Calculated properties

When GaN(10-10) passivated by one OH on each outermost Ga and one H on each outermost N, with 4.1 HF per nm² adsorbed (surface unit cell of 0.99 nm²) is calculated with r²SCAN+rVV10 (remark: a rebuilt layer, which a real surface needn't reach; from a provisional projection), the mean F-Ga ICOHP for added fluorine bonded to 1 Ga is -6.06 eV and the mean F-Ga bond order (ICOBI) for added F bonded to 1 Ga is 0.54.